Task: estimate the HISS result for Li incorporated on the Ge sublattice in A15 niobium-germanium (Li doping level: 12.5%) (remark: doubtful: the average over energy may be far from the value at the Fermi level itself, and can even change the other way).
Answer: mean density of states in a window of roughly ±0.4 eV centred on E_F 0.782 states/eV per atom

Q: What does r²SCAN give for Sn4Ge5Si7 in Cm, No. 8?
A: The mean density of states in a window of roughly ±0.4 eV centred on E_F is 0.049 states/eV per atom.

Task: estimate the r²SCAN+SOC result for Ta2Pd9Zn in P4/mmm, No. 123 (remark: doubtful).
Answer: mean density of states in a window of roughly ±0.4 eV centred on E_F 0.406 states/eV per atom

Q: What does GGA-PBEsol give for the (110) surface of MnRhSb in F-43m, No. 216 (film 4.2 angstroms in thickness)?
A: The magnetic moment is 1.31 μB per atom.

Q: What does AM05 give for the (10-10) surface of Ag5Se in P-62m, No. 189 (film 8.7 angstroms in thickness) (remark: doubtful)?
A: The mean density of states in a window of roughly ±0.2 eV centred on E_F is 0.229 states/eV per atom.

Task: estimate the PET-MAD-S 1.6 (machine-learned potential) result for Ba2IrPdIn4 in Amm2, No. 38.
Answer: G_VRH 20.63 GPa, E_VRH 53.83 GPa, VRH Poisson's ratio 0.304, isotropic aggregate V_P 3.019 km/s, speed of sound (shear waves, polycrystal) 1.601 km/s and Debye temperature from elastic constants 178.4 K

Q: What does GGA-PBEsol give for a (100) film of Sr4Sb2N (about 10 Å thick (on the ordered crystal's own axes), with Bi for the outermost Sb)?
A: The mean density of states in a window of roughly ±0.2 eV centred on E_F is 1.055 states/eV per atom.

Q: What does HSE give for a thin film exposing the (010) face of Ag3MnF7 (slab thickness of about 11 Å, indexed in the ordered cell, Ag atoms nearest the surface replaced with Na)?
A: The max. atomic spin moment m_s is 2.705 μB.